With DD-PBE0, we obtain for N on O's site in amorphous InGaZnO4 of low density (4.75 g/cm³) (at an O site originally bonded to Ga at 1.83 Å, In at 2.10 Å, In at 2.21 Å, Fermi level at the conduction band minimum, against ½N2 and ½O2) (remark: a learned potential made the glass; not checked against measurements, and a related check on crystals missed; a single hole may be bound too weakly; one site in one model) a formation energy of the defect in the 0 charge state of 4.60 eV.

With r²SCAN+rVV10//rev-vdW-DF2, we obtain for the CH₃C(C)C(CH₃)CO/Ru(101̄5) adsorption system (remark: the same calculation in rev-vdW-DF2 missed its lab check) a formation energy E_f with respect to gaseous CH₄, H₂O and H₂ of 4.56 eV.

With optB88-vdW//rev-vdW-DF2, we obtain for OSiO(ads) on Al-terminated CuAl₂(001), θ phase (remark: the same calculation in rev-vdW-DF2 missed its lab check; the surface itself rearranges) a formation energy E_f with respect to gaseous H₂O, SiH₄ and H₂ of -3.62 eV.

Calculations on a substitutional fluorine impurity (F_O) in amorphous In-Ga-Zn-O of composition In:Ga:Zn = 2:1:2 (where the host O had bonds of 1.82 Å to Ga and 2.17, 2.27 and 2.31 Å to In, Fermi level at the bottom of the conduction band, with respect to 1/2 F₂ and 1/2 O₂) with DD-PBE0 (remark: a learned potential made the glass; not checked against measurements; one site in one model) yield a formation energy of the defect in the +1 charge state of -0.21 eV.

Calculations on a peroxide-type STH defect (q = +2) in a-InGaZnO (In/Ga/Zn = 2/3/1) (on atoms up to a few Å from an O site at the VB top, whose original bonds to Ga measured 1.80, 1.90 and 2.01 Å, Fermi level at the CB bottom, compared with the defect-free film) with HSE06 (remark: a learned potential made the glass; not checked against measurements, and a related check on crystals missed; one site in one model) yield a formation energy of the defect in the +2 charge state of 4.01 eV.

With RPBE//rev-vdW-DF2, we obtain for Ti(NH₂)Cl₄ adsorbed on TiN(100) exposing both N and Ti atoms (remark: the same calculation in rev-vdW-DF2 missed its lab check) an E_form using solid Ti and HCl, NH₃ and H₂ gases as references of -6.76 eV.

With r²SCAN+rVV10//rev-vdW-DF2, we obtain for CH₃CC adsorbed on Al₃Sc(111) exposing both Al and Sc atoms (remark: the same calculation in rev-vdW-DF2 missed its lab check) a ΔEf [CH₄(g)/H₂(g) reference] of 3.67 eV.

Calculations on the Al(CH₃)₂/W(110) adsorption system with RPBE//rev-vdW-DF2 (remark: the same calculation in rev-vdW-DF2 missed its lab check; some starts fell apart, so it may be short-lived) yield a reaction energy of formation from solid aluminum, gaseous CH₄ and gaseous H₂ of 0.43 eV.

With HSE06, we obtain for O_i point defect near the interface of a-HfO₂ on a-SiO₂ (2.2 Å into the amorphous SiO2 from interface 2, bonded to 1 O + 1 Si at charge 0, bonded to 1 Hf + 1 Si at charge -2, Fermi level at the VBM of amorphous HfO2, against O2 molecules) (remark: one site in one model; not checked against measurements) a formation energy, charge state 0 of 1.05 eV.

With HSE06, we obtain for one added water molecule (whole or as two hydroxyls) in amorphous In-Ga oxide (In:Ga = 1:2) (at a site beside a void where it rests at charge 0 as two hydroxyls, with O bonded to In at 2.20 Å, In at 2.42 Å, In at 2.51 Å, and O bonded to Ga at 1.94 Å, Ga at 2.00 Å, Fermi level at the conduction band minimum, against water vapour) (remark: a learned potential made the glass; not checked against measurements, and a related check on crystals missed; without dispersion; one site in one model) a formation energy of the defect in the 0 charge state of -0.05 eV.

With HISS, we obtain for a near-interface V_O at Si(001)/SiO₂, interface model 2 (in a-SiO₂ 0.2 Å from interface 1, at a site bound to 2 Si, Fermi energy at the Si valence-band edge, against the isolated O₂ molecule) (remark: one site in one model; not checked against measurements) a formation energy, charge state +1 of 7.47 eV and a formation energy, charge state 0 of 5.61 eV.

Calculations on Mo(C2H5)F2 adsorbed on Mo(110) with r²SCAN+rVV10//rev-vdW-DF2 (remark: the same calculation in rev-vdW-DF2 missed its lab check) yield an E_form using solid Mo and CH₄, HF and H₂ gases as references of -0.98 eV.

Calculations on Ru(CH3NC(CH3)NCH2)(Me-amd)(CO)2 adsorbed on Al-terminated RuAl(100) (Me-amd: N,N'-dimethylacetamidinate) with RPBE//rev-vdW-DF2 (remark: the same calculation in rev-vdW-DF2 missed its lab check; some starts fell apart, so it may be short-lived) yield a formation energy E_f with respect to solid ruthenium and gaseous CH₄, NH₃, H₂O and H₂ of 13.79 eV.

Calculations on C2H5 adsorbed on Si-terminated ZrSi2(021) (axes c < a < b) with rev-vdW-DF2 (remark: this method missed its lab check) yield a ΔEf [CH₄(g)/H₂(g) reference] of 0.28 eV.

With r²SCAN+rVV10//rev-vdW-DF2, we obtain for CC(O)CHC(C)O adsorbed on the Rh(211) surface precovered with 5.6 × 10^14 O atoms/cm² (slab area 1.07 × 10⁻¹⁴ cm² per cell) (remark: the same calculation in rev-vdW-DF2 missed its lab check on clean surfaces; the layer rearranges into a higher form than its reference, and a lower one may exist; the search may have missed a lower arrangement of the layer; the slab's lower magnetic state isn't used) a formation energy E_f with respect to gaseous CH₄, H₂O and H₂ of 7.97 eV and an adsorption energy penalty vs. the clean surface (positive = weaker binding) of 1.68 eV.

Calculations on F on O's site in amorphous Ga2O3 (at an O site originally bonded to Ga at 1.86 Å, Ga at 1.86 Å, Ga at 1.91 Å, Fermi level at the conduction band minimum, against ½F2 and ½O2) with r²SCAN (remark: a learned potential made the glass; not checked against measurements; one site in one model) yield a formation energy of the defect in the +1 charge state of 0.54 eV.